rhombohedral InGaZnO₄ in R3m, #160 / HSEsol / theoretical smallest direct gap: 2.687 eV [experimental value: InGaZnO4 (R-3m): band gap 3.5 eV (single crystal)]
hexagonal Na₃P in P6₃/mmc, #194 / DFT (PBEsol) / lowest optical phonon at the zone centre (negative if imaginary): 85.71 cm⁻¹